When intermetallic GdMnNi3Cu [R3m, #160] is calculated with GGA-PBEsol, the phonon-limited resistivity at 300 K along the best direction is 17.92 μΩ cm, the mean spin polarisation of a current that phonons alone scatter is -38 %, the size of the mean spin polarisation of a current that phonons alone scatter is 38 % and the largest spin polarisation along any direction of a current that phonons alone scatter is 41 %.
When Zr2B2N [R-3m, #166] is calculated with GGA-PBEsol, the phonon-limited resistivity at 300 K along the best direction is 10.60 μΩ cm, the ratio of the highest to the lowest resistivity by direction is 1.19, the phonon-limited resistivity at 77 K by Ziman's formula is 0.74 μΩ cm, the rise of the phonon-limited resistivity with temperature at 300 K is 0.476 % per K, the Drude lifetime of the electrons at 300 K is 11.9 fs and the plasma energy in PBEsol is 5.89 eV.
When Dy4MgAl3B16 [Pmm2] is calculated with r²SCAN, the phonon-limited resistivity at 300 K along the best direction is 6.40 μΩ cm, the ratio of the highest to the lowest resistivity by direction is 4.84, the phonon-limited resistivity at 77 K by Ziman's formula in r2SCAN is 0.74 μΩ cm, the rise of the phonon-limited resistivity with temperature at 300 K in r2SCAN is 0.534 % per K, the Drude lifetime of the electrons at 300 K in r2SCAN is 22.2 fs and the plasma energy in r2SCAN is 4.24 eV.
When PdCd [P4/mmm] is calculated with GGA-PBEsol, the phonon-limited resistivity at 300 K along the best direction is 2.10 μΩ cm, the ratio of the highest to the lowest resistivity by direction is 1.98, the phonon-limited resistivity at 77 K by Ziman's formula is 0.61 μΩ cm, the rise of the phonon-limited resistivity with temperature at 300 K is 0.348 % per K, the Drude lifetime of the electrons at 300 K is 31.5 fs and the plasma energy in PBEsol is 7.04 eV.
When YB2C [Pbam, #55] (spin-orbit: if heavy) is calculated with r²SCAN, the phonon-limited resistivity at 300 K along the best direction is 21.08 μΩ cm, the ratio of the highest to the lowest resistivity by direction is 1.82, the phonon-limited resistivity at 77 K by Ziman's formula in r2SCAN, with any correction for spin-orbit coupling is 1.72 μΩ cm, the rise of the phonon-limited resistivity with temperature at 300 K in r2SCAN, with any correction for spin-orbit coupling is 0.501 % per K, the Drude lifetime of the electrons at 300 K in r2SCAN, with any correction for spin-orbit coupling is 12.0 fs and the plasma energy in r2SCAN, with any correction for spin-orbit coupling is 3.74 eV.
When intermetallic HfMnFe2Co4 [I4/mmm, #139] is calculated with GGA-PBEsol, the phonon-limited resistivity at 300 K along the best direction is 23.23 μΩ cm, the mean spin polarisation of a current that phonons alone scatter is 83 %, the size of the mean spin polarisation of a current that phonons alone scatter is 83 % and the largest spin polarisation along any direction of a current that phonons alone scatter is 86 %.
We ran GGA-PBEsol on Sc2ZrN3 [Immm] and found that its phonon-limited resistivity at 300 K along the best direction is 9.80 μΩ cm, its ratio of the highest to the lowest resistivity by direction is 1.11, its phonon-limited resistivity at 77 K by Ziman's formula is 0.36 μΩ cm, its rise of the phonon-limited resistivity with temperature at 300 K is 0.519 % per K, its Drude lifetime of the electrons at 300 K is 14.7 fs and its plasma energy in PBEsol is 5.66 eV.
When KZr5N6 (potassium zirconium nitride) [P-3m1, #164] is calculated with r²SCAN, the phonon-limited resistivity at 300 K along the best direction is 45.55 μΩ cm, the ratio of the highest to the lowest resistivity by direction is 77.16, the phonon-limited resistivity at 77 K by Ziman's formula in r2SCAN is 7.49 μΩ cm, the rise of the phonon-limited resistivity with temperature at 300 K in r2SCAN is 0.411 % per K, the Drude lifetime of the electrons at 300 K in r2SCAN is 3.8 fs and the plasma energy in r2SCAN is 4.35 eV.
When intermetallic Mn3Al [I4/mmm, #139] is calculated with GGA-PBEsol, the phonon-limited resistivity at 300 K along the best direction is 24.09 μΩ cm, the mean spin polarisation of a current that phonons alone scatter is 41 %, the size of the mean spin polarisation of a current that phonons alone scatter is 41 % and the largest spin polarisation along any direction of a current that phonons alone scatter is 73 %.
We ran GGA-PBEsol on Sc2AsS [R-3m, #166] and found that its phonon-limited resistivity at 300 K along the best direction is 16.91 μΩ cm, its ratio of the highest to the lowest resistivity by direction is 1.11, its phonon-limited resistivity at 77 K by Ziman's formula is 1.93 μΩ cm, its rise of the phonon-limited resistivity with temperature at 300 K is 0.385 % per K, its Drude lifetime of the electrons at 300 K is 11.0 fs and its plasma energy in PBEsol is 4.95 eV.
When Li2Zr2N3 (lithium zirconium nitride) [R-3m, #166] is calculated with r²SCAN, the phonon-limited resistivity at 300 K along the best direction is 115.04 μΩ cm, the ratio of the highest to the lowest resistivity by direction is 18.14, the phonon-limited resistivity at 77 K by Ziman's formula in r2SCAN is 30.84 μΩ cm, the rise of the phonon-limited resistivity with temperature at 300 K in r2SCAN is 0.366 % per K, the Drude lifetime of the electrons at 300 K in r2SCAN is 1.9 fs and the plasma energy in r2SCAN is 3.93 eV.
We ran GGA-PBEsol on cubic perovskite BaRuO3 [Pm-3m] and found that its phonon-limited resistivity at 300 K along the best direction is 28.73 μΩ cm, its mean spin polarisation of a current that phonons alone scatter is -73 %, its size of the mean spin polarisation of a current that phonons alone scatter is 73 % and its largest spin polarisation along any direction of a current that phonons alone scatter is 73 %.
When intermetallic HfNbBi2 [P4mm, #99] is calculated with r²SCAN, the phonon-limited resistivity at 300 K along the best direction is 11.09 μΩ cm, the ratio of the highest to the lowest resistivity by direction is 13.25, the phonon-limited resistivity at 77 K by Ziman's formula in r2SCAN is 3.33 μΩ cm, the rise of the phonon-limited resistivity with temperature at 300 K in r2SCAN is 0.346 % per K, the Drude lifetime of the electrons at 300 K in r2SCAN is 22.9 fs and the plasma energy in r2SCAN is 3.65 eV.
When LiCa2C12As [P-3m1] is calculated with GGA-PBEsol, the phonon-limited resistivity at 300 K along the best direction is 4.86 μΩ cm, the ratio of the highest to the lowest resistivity by direction is 14.31, the phonon-limited resistivity at 77 K by Ziman's formula is 0.59 μΩ cm, the rise of the phonon-limited resistivity with temperature at 300 K is 0.607 % per K, the Drude lifetime of the electrons at 300 K is 35.2 fs and the plasma energy in PBEsol is 4.44 eV.
We ran GGA-PBEsol on B2 NiAl and found that its phonon-limited resistivity at 300 K along the best direction is 5.55 μΩ cm, its ratio of the highest to the lowest resistivity by direction is 1.00, its phonon-limited resistivity at 77 K by Ziman's formula is 0.79 μΩ cm, its rise of the phonon-limited resistivity with temperature at 300 K is 0.371 % per K, its Drude lifetime of the electrons at 300 K is 16.9 fs and its plasma energy in PBEsol is 7.23 eV.
We ran r²SCAN on TiCu3Si (titanium copper silicide) [P4/nmm, #129] (spin-orbit: if heavy) and found that its phonon-limited resistivity at 300 K along the best direction is 9.47 μΩ cm, its ratio of the highest to the lowest resistivity by direction is 1.37, its phonon-limited resistivity at 77 K by Ziman's formula in r2SCAN, with any correction for spin-orbit coupling is 1.24 μΩ cm, its rise of the phonon-limited resistivity with temperature at 300 K in r2SCAN, with any correction for spin-orbit coupling is 0.386 % per K, its Drude lifetime of the electrons at 300 K in r2SCAN, with any correction for spin-orbit coupling is 19.9 fs and its plasma energy in r2SCAN, with any correction for spin-orbit coupling is 4.86 eV.
When intermetallic Co8Pt [P-31m, #162] is calculated with GGA-PBEsol, the phonon-limited resistivity at 300 K along the best direction is 3.08 μΩ cm, the mean spin polarisation of a current that phonons alone scatter is 91 %, the size of the mean spin polarisation of a current that phonons alone scatter is 91 % and the largest spin polarisation along any direction of a current that phonons alone scatter is 92 %.
We ran GGA-PBEsol on KMn7O12 [Im-3] and found that its phonon-limited resistivity at 300 K along the best direction is 111.38 μΩ cm, its mean spin polarisation of a current that phonons alone scatter is 51 %, its size of the mean spin polarisation of a current that phonons alone scatter is 51 % and its largest spin polarisation along any direction of a current that phonons alone scatter is 51 %.
We ran GGA-PBEsol on Ti5Ag2C3 [R-3m] and found that its phonon-limited resistivity at 300 K along the best direction is 36.48 μΩ cm, its ratio of the highest to the lowest resistivity by direction is 2.43, its phonon-limited resistivity at 77 K by Ziman's formula is 5.42 μΩ cm, its rise of the phonon-limited resistivity with temperature at 300 K is 0.416 % per K, its Drude lifetime of the electrons at 300 K is 12.9 fs and its plasma energy in PBEsol is 2.89 eV.
We ran GGA-PBEsol on MnFeCo2 [Fm-3m] and found that its phonon-limited resistivity at 300 K along the best direction is 12.72 μΩ cm, its mean spin polarisation of a current that phonons alone scatter is 5 %, its size of the mean spin polarisation of a current that phonons alone scatter is 5 % and its largest spin polarisation along any direction of a current that phonons alone scatter is 5 %.
We ran GGA-PBEsol on intermetallic TcAl2 [P6222, #180] and found that its phonon-limited resistivity at 300 K along the best direction is 37.73 μΩ cm, its ratio of the highest to the lowest resistivity by direction is 1.59, its phonon-limited resistivity at 77 K by Ziman's formula is 6.21 μΩ cm, its rise of the phonon-limited resistivity with temperature at 300 K is 0.387 % per K, its Drude lifetime of the electrons at 300 K is 12.6 fs and its plasma energy in PBEsol is 2.79 eV.
When intermetallic Fe3Ni [Fm-3m, #225] is calculated with GGA-PBEsol, the phonon-limited resistivity at 300 K along the best direction is 4.03 μΩ cm, the mean spin polarisation of a current that phonons alone scatter is 94 %, the size of the mean spin polarisation of a current that phonons alone scatter is 94 % and the largest spin polarisation along any direction of a current that phonons alone scatter is 94 %.
When FeIr [P4/mmm] is calculated with GGA-PBEsol, the phonon-limited resistivity at 300 K along the best direction is 18.11 μΩ cm, the size of the mean spin polarisation of a current that phonons alone scatter is 0.00 % and the largest spin polarisation along any direction of a current that phonons alone scatter is 0.00 %.
We ran GGA-PBEsol on TiMo2C3 (titanium molybdenum carbide) [P63/mmc, #194] and found that its phonon-limited resistivity at 300 K along the best direction is 20.79 μΩ cm, its ratio of the highest to the lowest resistivity by direction is 1.40, its phonon-limited resistivity at 77 K by Ziman's formula is 1.13 μΩ cm, its rise of the phonon-limited resistivity with temperature at 300 K is 0.507 % per K, its Drude lifetime of the electrons at 300 K is 22.6 fs and its plasma energy in PBEsol is 3.07 eV.